| formula | method | remark | result |
|---|---|---|---|
| amorphous Sb-Se-Ge (36 at.% Se and 24 at.% Ge, balance Sb) | r2SCAN meta-GGA | a learned potential made the glass | static dielectric constant 27.104 |
| amorphous Ge50Si14Se21Te15 | r2SCAN+rVV10 | a learned potential made the glass; this method failed its lab check; its conductivities tend to be low | Allen-Feldman thermal conductivity at 300 K 0.206 W/(m K); thermal diffusivity at 300 K 0.141 mm²/s |
| amorphous silicon tantalum aluminum oxide (Si₀.₄₉Ta₀.₄₅Al₀.₀₆O₂.₁₉₅) | HSE06 hybrid DFT | a learned potential made the glass | computed gap with tail states 5.021 eV |
| amorphous (Zr₀.₂₃Si₀.₂₁Te₀.₅₆)O₂ | r2SCAN+rVV10 | a learned potential made the glass | density 4.879 g/cm³; Young's modulus 63.272 GPa; mean coordination of the cations 4.537; mean bond length 1.946 Å; formation energy -2.064 eV/atom |